Crystal & Symmetry & Case & Functional & Result \\
\hline
C3H3N7S3 & P-1 & at 4.5 GPa & r²SCAN+rVV10 & electron effective mass m* 0.80 mₑ \\
HfWSi$_2$C$_4$ & P3m1 & P3m1 order with 40% unlike pairs & MS-PBEl & near-Fermi-level density of states (DOS, window half-width ≈ 0.4 eV) 0.327 states/eV per atom; ΔE relative to the P3m1 ordered structure (20% unlike pairs) 84.22 meV/atom \\